Simulation summary

Compound	Symmetry	System	Functional	Remark	Result
dititanium nitride (Ti<sub>2</sub>N)	P4<sub>2</sub>/mnm	migration of the argon interstitial, direction of minimum diffusivity, lying in the (001) plane	r2SCAN + harmonic transition-state theory	not checked against measurements; one saddle of the network is mostly a move of host atoms, with an assumed prefactor; in at least one functional the barrier is too small to resolve; rough, as the barrier is comparable to kT	log₁₀[D(100 °C)/(m² s⁻¹)] -40.8; log₁₀[D(400 °C)/(m² s⁻¹)] -25.6; log₁₀[D(800 °C)/(m² s⁻¹)] -18.6; activation energy for diffusion from the Arrhenius slope at 400 °C 2.52 eV; log10 D<sub>0</sub> (D<sub>0</sub> in m²/s, T = 400 °C) -6.7
LaF<sub>3</sub>(0001)	-	reaction La(tfac)* + 2 F* → La vacancy + LaF2(tfac)(g) (tfac = trifluoroacetylacetonate) at a top La atom (originally bonded to 9 F), 1.33 nm² supercell	ωB97M-V//r2SCAN+rVV10	not checked against measurements	ΔE<sub>des</sub> of the etch product 6.28 eV